formula & symmetry & case & functional & remark & result \\
\hline
As4CdGa4S & R3m & - & r²SCAN & - & calculated electronic band gap 0.9 eV \\
Cl8Nb3 & P-3m1 & point defect V_{Cl}⁰ (site 4 of 4), 44-atom supercell, Cl-rich conditions & MACE-MPA-0 (machine-learned potential) & doubtful: it includes the strain energy of another functional's geometry & formation enthalpy 3.3 eV \\